Calculated properties

compound; symmetry; case; theory; result
Y5ScAl4; No. 123; neutral vacancy on the scandium sublattice (V(Sc)), 40-atom supercell; LDA; electronic DOS in a window of about ±0.4 eV centered on the Fermi energy 0.783 states/eV per atom
Sr3Mg4Au4; No. 71; platinum replacing gold (Pt(Au)) (9-fold site), 1/12 substitution; PBEsol; electronic DOS in a window of about ±0.4 eV centered on the Fermi energy 0.476 states/eV per atom
Sc4RuIr3; I4/mmm; neutral Sc vacancy, 32-atom cell; r²SCAN+D3(BJ)-ATM+SOC; electronic DOS in a window of about ±0.4 eV centered on the Fermi energy 0.417 states/eV per atom
tetragonal Fe2B; -; silver replacing iron (Ag(Fe)), 1/16 substitution; r2SCAN; "electronic DOS in a window of about ±0.4 eV centered on the Fermi energy 0.424 states/eV per atom; spin polarization around the Fermi energy -42.34 %; net spin magnetisation per cell 34.89 Bohr magnetons; maximum site-projected spin moment 2.626 Bohr magnetons"
Zr2Ta2WC5; No. 8; neutral vacancy on the zirconium sublattice (V(Zr)) (site 2 of 2), 30-atom supercell; optB88-vdW; electronic DOS in a window of about ±0.4 eV centered on the Fermi energy 0.259 states/eV per atom
RuCo2Ni3Al6; No. 25; -; vdW-DF2; "electronic DOS in a window of about ±0.4 eV centered on the Fermi energy 0.443 states/eV per atom; spin polarization around the Fermi energy 1.79 %"
Ba2Sr7; No. 164; neutral vacancy on the barium sublattice (V(Ba)), 36-atom supercell; r2SCAN; electronic DOS in a window of about ±0.4 eV centered on the Fermi energy 1.446 states/eV per atom
TiIrRhGa; No. 119; chromium replacing titanium (Cr(Ti)), 1/8 substitution; PBEsol; "electronic DOS in a window of about ±0.4 eV centered on the Fermi energy 0.330 states/eV per atom; spin polarization around the Fermi energy 12.14 %; net spin magnetisation per cell 2.488 Bohr magnetons; maximum site-projected spin moment 2.417 Bohr magnetons"